Simulation summary

According to PBEsol, ordered Ga0.75Al0.25As (Cm) (lattice fixed to that of Ga3AlP4) (remark: doubtful: the gap is so narrow that the bands may be crossed or inverted) has a theoretical electronic band gap of 0.07 eV. In experiments on Ga0.75Al0.25As (alloy, F-43m), the band gap is 1.81 eV (film, 300 K, direct, reflectivity).
According to LDA, chalcopyrite ZnSnAs2 (I-42d) (-1% biaxial strain in the (001) plane) (remark: doubtful: the gap is so narrow that the bands may be crossed or inverted) has a theoretical electronic band gap of 0.06 eV. In the lab, unstrained ZnSnAs2 (I-42d) shows a band gap of 0.7 eV.